[transition-state theory on rev-vdW-DF2//r2SCAN+rVV10] Ru (0001), bare, reaction HfCp2Cl2 → C10H9Cl2Hf* + H* (by C-H scission; HfCp2Cl2 = dichlorobis(cyclopentadienyl)hafnium) at a full inhibitor layer of acetylacetone (enol) (bound by Hacac → C5H7O2* + ½ H2; 2.5 per nm²), 1.57 nm² periodic slab, gas held at 10 Pa (remark: not checked against measurements; an unconfirmed saddle; the inhibitors move aside, over an unknown barrier; with estimated vibrations): log10 k_fwd (k_fwd in s⁻¹, adsorbed reactant) at 250 °C = -2.9
[DFT (r2SCAN)] alpha-gallium(III) nitride, complex of Ga-site B and a Ga vacancy, charge -3, C1 symmetry, local vibrational mode: the 2nd highest of 6 found about its light atoms, in a phonon gap (remark: its lab check passed, but had no case like this; the defect has a further local mode, which wasn't calculated; further local modes may be missing): ¹¹B→¹⁰B isotope shift of the harmonic frequency for the defect's B atom = 3.3 cm-1